[PET-OMAD-S (machine-learned potential)] GePtS₂Se₂ (space group P2/m, no. 10) (remark: doubtful: it includes the strain energy of another functional's geometry): heat of formation = -0.34 eV/atom
[rev-vdW-DF2] ScBN₂ (space group P3̄m1, no. 164) (remark: doubtful): heat of formation = -0.27 eV/atom
[MACE-MPA-0 (machine-learned potential)] ordered W₀.₅Mo₀.₅Se₁.₅Te₀.₅ (space group P3m1, no. 156) (remark: doubtful: it includes the strain energy of another functional's geometry): heat of formation = -0.46 eV/atom
[DFT (LDA)] CrTiCN (space group Cm, no. 8) (remark: doubtful: it includes the strain energy of another functional's geometry): heat of formation = -0.91 eV/atom
[DFT-PBE] FeCo₅ (space group P3̄m1, no. 164): heat of formation = 0.03 eV/atom
[DFT-PBE] Ti₄In₂CO (space group P3̄m1, no. 164) (remark: doubtful: it includes the strain energy of another functional's geometry): heat of formation = -1.00 eV/atom
[DFT-r2SCAN] Nb₂VN₃ (space group P6̄m2, no. 187) (remark: doubtful: it includes the strain energy of another functional's geometry): heat of formation = -1.28 eV/atom
[PET-OMat-S (machine-learned potential)] ZrTlAlAs₂ (space group P4̄m2, no. 115): heat of formation = -0.25 eV/atom
[DFT-r2SCAN] Ti₄C₃Si (space group P6₃/mmc, no. 194): heat of formation = -1.00 eV/atom
[PET-MAD-S 1.6 (machine-learned potential)] In₃Al₂NSb₄ (space group R3m, no. 160): heat of formation = 0.06 eV/atom
[PET-MAD-S 1.6 (machine-learned potential)] rocksalt scandium monobismuthide (space group Fm3̄m, no. 225): heat of formation = -0.86 eV/atom
[PET-OMAD-S+D3(BJ) (machine-learned potential)] ScB7N8 (space group Amm2): heat of formation = -1.05 eV/atom